Simulation summary

NiIrZn₂ (Fm-3m) by r2SCAN -> formation energy per atom -0.24 eV per atom
ZrTiNb₂ (F-43m) by r2SCAN -> formation energy per atom 0.08 eV per atom
Hf2TcIr (Amm2) by r2SCAN -> formation energy per atom -0.48 eV per atom
LaOsIr₂Al₂ (Cmmm) by r2SCAN -> formation energy per atom -0.68 eV per atom
HfZrTc4 (F-43m) by r2SCAN -> formation energy per atom -0.34 eV per atom
Li3(N3)Br2 (C2) by r2SCAN -> formation energy per atom -0.94 eV per atom
MgSb2Te4 (R-3m) by r2SCAN -> formation energy per atom -0.37 eV per atom
Sc₂IrAu (Fm-3m) by r2SCAN -> formation energy per atom -0.93 eV per atom
sodium dithiophosphate (Cm) by r2SCAN+rVV10 -> formation energy per atom -1.72 eV per atom
Cu₃Ge₄Te₂I₇ (P3m1) by HSE06+D3 -> formation energy per atom -0.21 eV per atom
Zr₄Nb₅MoAl₂ (Amm2) by r2SCAN -> formation energy per atom -0.17 eV per atom
gallium antimonate (P2₁2₁2) by HSE06 -> formation energy per atom -1.62 eV per atom